First-principles data

CdSnTe4Tl2 (I-42m) was studied in GGA-PBE, where its computed energy band gap equals 0.4 eV.